Computed values

WC in P-6m2, WC-type structure, in tension along [10-10], other stresses relaxed
functional: r²SCAN
d(W–C) of the most stretched bond at tensile strain ε = 12.5%: 2.344 angstrom
d(W–C) of the most stretched bond at tensile strain ε = 15%: 2.383 angstrom
d(W–C) of the most stretched bond at tensile strain ε = 17.5%: 2.427 angstrom
d(W–C) of the most stretched bond at tensile strain ε = 20%: 2.479 angstrom
d(W–C) of the most stretched bond at tensile strain ε = 22.5%: 2.539 angstrom
d(W–C) of the most stretched bond at tensile strain ε = 25%: 2.602 angstrom